DFT results

compound  space group  case  method  theoretical energy gap [eV]
rhombohedral Cs2AgBr  R3m  constrained to the Cs2AgCl lattice  B3PW91  2.41